{"formula": "Mo", "sg": "Im-3m, no. 229", "case": "interstitial carbon paired with off-centre substitutional fluorine on the molybdenum site, supercell of 108 sites, d(C–F) = 3.02 Å, 2 host neighbors in common, CN(C–Mo) = 6, CN(F–Mo) = 5", "xc": "PBEsol on rescaled r2SCAN geometries", "remark": "not checked against measurements; may include binding to the vacancy beside F; the interaction reaches far, so further shells and periodic images may matter", "E_b (positive if bound) [eV]": 0.173}